Computed values

## CeAg2Cd (Fm-3m, No. 225)
r²SCAN results
remark: doubtful; without LO-TO splitting
highest Γ-point phonon frequency: 135 cm-1

## molybdenum trifluoride (R-3c, No. 167)
HSE results
remark: not the ground state
magnetic moment: 0.8 μ_B/atom

## LiPd2Au9 (P-3m1)
GGA-PBEsol results
average DOS within approximately ±0.4 eV of the Fermi level: 0.330 states/eV per atom

## In4Bi (P-3m1)
OFR2 results
ΔE_f: 0.0 eV atom⁻¹

## CaPdZnGa (R3m, No. 160)
DFT-LDA results
average DOS within approximately ±0.2 eV of the Fermi level: 0.507 states/eV per atom
average electron speed at the Fermi level: 6.031 10⁵ m/s

## CuGePSe (R3m, No. 160)
r²SCAN results
ΔE_f: -0.2 eV atom⁻¹

## ordered CrSn0.5Ge1.5 (Amm2, No. 38)
DFT-LDA results
remark: doubtful: it includes the strain energy of another functional's geometry
excess enthalpy over a mechanical mixture of I4/mmm CrSn2 and I4/mmm CrGe2: 53.67 meV atom⁻¹

## Ga2SiSe (I-42d), +1% biaxial strain in the (100) plane
GGA-PBEsol results
remark: without LO-TO splitting
highest Γ-point phonon frequency: 399 cm-1